Computed values

When the band of the bend of OH bonded to Si (the highest in wavenumber of 4 such; one mode per cell) at the reacting site before the step O-H* + SiMe3(NMe2) → O-SiMe2(NMe2)* + CH4 on amorphous SiO2 with a surface OH density of 4.1 nm⁻² (simulation cell of 1.5 nm²) is calculated with PBEsol (remark: not checked against measurements; one small patch, and a learned potential made the glass), the per-cell infrared absorption intensity for light polarized normal to the surface is 21 km/mol.
When the band of the symmetric C-H stretch of CH3 bonded to C (one mode per cell) at the reacting site after the step Si-H* + Si(nPr)Cl3 → Si-Si(nPr)Cl2* + HCl on H-passivated Si(100)-2×1 surface made up of H–Si–Si–H dimers (simulation cell of 1.2 nm²) is calculated with rev-vdW-DF2 (remark: not checked against measurements; the product may have lower forms), the per-cell infrared absorption intensity for light polarized normal to the surface is 6.2 km/mol.